First-principles data

* LaRa₂AsO₆ (Fm3̄m, #225): SOGGA average volume per atom 15 Å³ per atom
* Ga₂GeSe (I4̄2d, #122), at 2 GPa: GGA-PBEsol average volume per atom 23 Å³ per atom